DFT results

harmonic transition-state theory on optB88-vdW//rev-vdW-DF2 gives the dissociation of adsorbed N2O into adsorbed N2 and O on Mo(110) (remark: the same calculation in rev-vdW-DF2 missed its lab check on barriers; it probably has a faster way to split; no saddle, as the path falls straight to the products; a reactant or product has no intact minimum) a log10 k_b (s⁻¹ per site, unit coverages) at 300 °C of -15.4.

harmonic transition-state theory on r2SCAN+rVV10//rev-vdW-DF2 predicts that the reaction Cu(dmap)* + H* → Cu* + Hdmap* on Al-terminated θ-CuAl2(001) (Hdmap: 1-dimethylamino-2-propanol, dmap: 1-dimethylamino-2-propoxide) (remark: the same calculation in rev-vdW-DF2 missed its lab check on barriers; the surface itself rearranges; the saddle is only one stage's, and another may be higher; DFT didn't follow the whole path) has a log10 k_b (s⁻¹ per site, unit coverages) at 300 °C of 9.2.

harmonic transition-state theory on optB88-vdW//rev-vdW-DF2 gives the reaction Mo(OH)Cl4* → MoCl4* + OH* on Si-terminated tetragonal MoSi2(112) (remark: the same calculation in rev-vdW-DF2 missed its lab check on barriers; no saddle was found on the path; further bonds break past the saddle) a log10 k_b (s⁻¹ per site, unit coverages) at 300 °C of 9.1.

harmonic transition-state theory on optB88-vdW//rev-vdW-DF2 predicts that RuH2(PF3)2(a) → RuH2(PF3)(a) + PF3(a) on the ruthenium (0001) surface (remark: the same calculation in rev-vdW-DF2 missed its lab check on barriers; an earlier saddle may be higher) has a log10 k_b (s⁻¹ per site, unit coverages) at 300 °C of 8.5.